calcium metagermanate garnet / r2SCAN + SOC / r2SCAN gap with the coupling 3.43 eV
Ge1 P4 Sn1 Zn2 (No. 82) / r2SCAN + SOC / r2SCAN gap with the coupling 1.38 eV
F8 Sb1 Y1 (No. 11) / r2SCAN + SOC / r2SCAN gap with the coupling 4.78 eV
C₁₈H₆F₁₈N₂ (No. 2) / r2SCAN + SOC / r2SCAN gap with the coupling 3.29 eV